* ZrO2 in the polar orthorhombic Pca2_1 phase, (101) growth plane, +1% biaxial strain: r²SCAN+rVV10 (remark: not checked against measurements) lattice constant a 5.275 Å, lattice constant b 5.111 Å, lattice constant c 5.087 Å
* adsorbate-free Cu(100) surface, ordered monolayer of the phosphonic acid C12H11O3P (R-PO(OH)2 → RPO3H* + ½ H2, R = biphenyl-4-yl), molecular coverage 4.51 nm⁻², 2 per periodic cell: BEEF-vdW on rev-vdW-DF2 geometries (remark: not checked against measurements) reaction energy per molecule (from the uncoated surface and the gas, negative if favourable) -1.66 eV, work function of the uncoated surface 4.73 eV
* a-InGaZnO (In:Ga:Zn = 2:1:2), O atom (bonded to 1 In, 1 Ga and 2 Zn at 1.83 to 2.25 Å), pristine, quenched model 3: DFT-r2SCAN (remark: such values missed their lab check; a learned potential made the glass) quadrupole coupling C_Q of ¹⁷O -2.51 MHz, field-gradient asymmetry η 0.66
* free-standing (112) slab of tetragonal (P42/nmc) Hf0.5Zr0.5O2 with 8 cation layers, cations ordered in alternating Hf and Zr planes, 3 NH3 added to each face of the 37 Å² surface cell, Miller indices for a 3.6 × 3.6 × 5.2 Å cell: one-shot HSE06 on r²SCAN+rVV10 orbitals and geometries (remark: not checked against measurements; it may have no barrier to the lower form; only metastable) surface energy (mean of both faces, relative to the crystal and free NH3 at 0 K) 0.47 J/m², energy relative to the bulk monoclinic (P21/c) phase and free NH3 at 0 K 260.5 meV per cation
* gas-phase dissociative ionization e⁻ + MoCp(OH)2 → MoCp(OH)⁺ + OH + 2 e⁻: PBE0-D3(BJ)//ωB97X-D3(BJ) (remark: not checked against measurements; a ground state's spin is unsure) thermochemical threshold energy at 0 K 9.64 eV
* surface-bound CO layer on (010)-oriented ScSi with scandium–silicon termination (unit cell with c < a < b), simulation cell of 1.16 nm² in the surface plane: rev-vdW-DF2 (remark: not checked against measurements; the surface itself rearranges; the program warned about an electronic state) mean adsorption energy per adsorbate (negative if bound) (13.8 per nm²) -0.89 eV
* zinc-blende GaP (space group F-43m), vanadium (V, which isn't a vacancy) on Ga's site, with the pure elements as reservoirs: DFT-HSE06 (remark: a hybrid suits this metal reservoir poorly; not checked against measurements) formation energy with Fermi level in mid gap 0.15 eV, most stable charge with Fermi level in mid gap 0.00 e, formation energy with Fermi level at valence band top (charge 0) 0.15 eV, formation energy with Fermi level at valence band top (charge -1) 1.76 eV
* amorphous phase of Mo60Si15N25, liquid-quenched, without atomic vibrations: r²SCAN + Kubo-Greenwood on PBEsol geometries (remark: this method missed its lab check on glasses; a learned potential made the glass) residual resistivity 170 μΩ cm
* InGaZnO4 in the amorphous phase, Zn atom (bonded to 5 O; 3.93 Å from the defect) at an O vacancy holding two H (charge +2; as one H on metal and a hydroxyl; the missing O was bonded to 1 In and 2 Ga; nearest metals Ga at 1.9 Å, Ga at 2.1 Å, In at 2.3 Å, Zn at 2.9 Å and Zn at 3.1 Å): DFT-r2SCAN (remark: such values missed their lab check; a learned potential made the glass; includes a lasting rearrangement of the glass) quadrupole coupling C_Q of ⁶⁷Zn 18.7 MHz, field-gradient asymmetry η 0.53
* Si(111), with one H on each top Si atom, etch step (*Si)SiH3 + HCl(g) → *SiH + SiH3Cl(g) (HCl breaking the last Si-Si back bond), 1.15 nm² cell: rev-vdW-DF2//r²SCAN+rVV10 (remark: not checked against measurements) adsorption energy before reaction (negative if bound) -0.13 eV, reaction energy (from the separated reactants to the separated products) -0.53 eV, reaction energy (from the separated reactants to the adsorbed products, before desorption) -0.72 eV, desorption energy of the gaseous product 0.19 eV
* Co segregant at the N-terminated Ru(0001)/TiN(111) coincidence interface, substituting at the most open Ru lattice site, areal density one solute per 1.01 nm², 16:13 cell matching, rotation angle 13.9°, TiN in-plane strains of 0.3% and 0.3%: DFT-r2SCAN (remark: not checked against measurements; an idealized interface, with no sites tried inside the TiN) segregation energy from a substitutional site in bulk Ru (negative if bound) -0.07 eV
* near-interface Si dangling bond backed by three O, SiO2 on Si0.5Ge0.5(001) strained to Si, 3.6 Å into the amorphous SiO2 from interface 2, total charge 0, reaction: Si• + HF → Si-F + H: RPBE + transition-state theory with a kT/h prefactor (remark: one path at one site in one model; the released atom ends up bonded, not free; more than one step, with one saddle converged; not checked against measurements) log10 of the zero-point-corrected forward rate per second (at 125 °C) 3.6, log10 of the zero-point-corrected forward rate per second (at 400 °C) 7.6
* the aqueous oxidation of the Ge-Si bond of Ge(OSiH3)2(SiH3)-SiH3 (a cluster model of SiGe under its native oxide) by peracetic acid, 3 further explicit waters, etchant at 1 mol/L, multistep oxidation: LC-ωPBE-D3(BJ)/SMD//B3LYP-D4 (remark: this method missed its lab check; the change with temperature is unreliable; ωB97M-V's barriers for Ge and SiGe are far above those from measured etch rates) log10 of the Eyring rate per bond in s⁻¹ (80 °C, 1 mol/L of etchant) -3.2
* non-crystalline SiOCN with 11 atom % H (represented by Si40O40N18C10H14), reaction Si-C + H2 → Si-H + H-C of one molecule with one Si-C bond, at one 1.84 Å bond picked as typical, with the attacked Si bonded to 1 O, 2 N and 1 C, and the leaving C to 2 H and 2 Si at angles of 106°, 113° and 114° to the bond, in the product: r²SCAN+rVV10 (remark: the glass is a bond-switching model) Bader charge of the attacked Si 3.04 e, Bader charge of the leaving C -0.71 e, Bader charge of the molecule's attacking H -0.66 e, Bader charge of the transferred H 0.00 e
* bond-breaking step that turns adsorbed CH3 into adsorbed CH2 plus hydrogen adatom on Ni/Si-terminated NiSi(111): rev-vdW-DF2 (remark: this method missed its lab check) activation barrier from the adsorbed reactant 1.48 eV
* H3PO4-assisted hydrolysis of the Si–N bond in the silicon nitride cluster model Si(NH2)(OH)2-NH2 in aqueous solution, 3 extra explicit H2O, [etchant] = 1 M, associative pathway: ωB97M-V/SMD//B3LYP-D4 (remark: this method missed its lab check) Gibbs energy of the third intermediate relative to the separated reactants (adduct, 25 °C) -62.4 kJ/mol, Gibbs energy of the fourth transition state relative to the separated reactants (Si-N breaks, 25 °C) -31.9 kJ/mol, Gibbs energy of the product complex relative to the separated reactants (25 °C) -63.7 kJ/mol
* hydrogen-free silicon oxycarbide glass with 9 atomic percent carbon (simulated as Si42C10O64), reaction Si-C + H2 → Si-H + H-C of one molecule with one Si-C bond, arithmetic mean across 3 typical bonds: r²SCAN+rVV10 (remark: this method missed its lab check on reaction energies; the glass is a bond-switching model) reaction energy (from the free gas and the empty glass, negative if favourable) 1.12 eV
* reaction Ni(CH2CHCH2)(Cp)* → Ni(cyclo[CCHCHCHCH])(CH2CHCH2)* + H* on Al/Ni-terminated NiAl(110) precovered with 0.6 Ni(Cp) per nm², simulation cell of 1.64 nm² in the surface plane: r²SCAN+rVV10//rev-vdW-DF2 (remark: the same calculation in rev-vdW-DF2 missed its lab check on clean surfaces' barriers; DFT didn't follow the whole path; the clean surface's cell may differ in width) energy of the transition state less that on the clean surface, both relative to the gas 0.00 eV
* free-standing (111) slab of monoclinic (P21/c) HfO2 with 4 cation layers, pristine surface: r²SCAN on r²SCAN+rVV10 geometries (remark: not checked against measurements) surface energy (mean of both faces) 1.49 J/m², energy relative to the bulk monoclinic (P21/c) phase 564.9 meV per cation, magnitude of the difference between its faces' vacuum levels 0.00 eV
* O-site vacancy in 1:2 In:Ga amorphous oxide (cation atomic ratio), 180-atom supercell, sample 8, E_F at the CBM, referenced to ½O2: HSE06 (relaxed in HSE06) (remark: a learned potential made the glass; not checked against measurements) formation energy at the most stable site (charge 0) 2.37 eV
* the gas-phase reaction MoO2HCl → MoO2 + HCl: r²SCAN-D4//PBE0-D3(BJ) (remark: not checked against measurements) reaction enthalpy at 298 K 318.8 kJ/mol
* gas-phase dissociative electron attachment e⁻ + ZrCl(OMe) → ZrCl⁻ + OCH3: ωB97M-V//ωB97X-D3(BJ) (remark: not checked against measurements; a ground state's spin is unsure) thermochemical threshold energy at 0 K 4.05 eV
* gaseous MoO2(NH2), name: amidodioxomolybdenum: ωB97X-D3(BJ) Hirshfeld charge on the Mo atom 0.84 e, Hirshfeld charge on each O atom -0.39 e, Hirshfeld charge on the amido ligand -0.07 e, Hirshfeld spin population on the Mo atom 0.95, Hirshfeld spin population on each O atom 0.03, Hirshfeld spin population on the amido ligand 0.00
* β-SiC, C vacancy, 3C polytype, charge +1, spin 1/2, about Cs symmetry, nucleus: Si with 3 C at 1.86 to 1.90 Å, 3.22 Å from the atom with the most spin, mean of 2 alike: DD-PBE0 on HSE06 geometries net spin on the atom (in its Voronoi cell) 0.151 electrons